[HSE06 ΔSCF on r2SCAN+rVV10 geometries] hydroxylated monoclinic HfO₂(1̄11) surface (2.3 terminal OH/nm², 2.3 bridging OH/nm²), surface Hf atom (bonded to 6 O, and to N of the adsorbate; 1.8 Å below the adsorbate-free surface's top heavy atom; one of 2 alike) beside the adsorbed product of the step O-Hf(NMe2)3* + O3 → O-Hf(NMe2)2(NMeCH2-OOOH)* (earlier: Hf(NMe2)4 binds at O-H and loses NMe2 as HNMe2), coverage 0.76 × 10¹⁴ cm⁻² (remark: its lab check passed, but had no case like this; the product may have lower forms; less sure for a transition metal in a compound): core-level Hf 4f7/2 binding-energy shift (relative to the substrate's own line) = 0.07 eV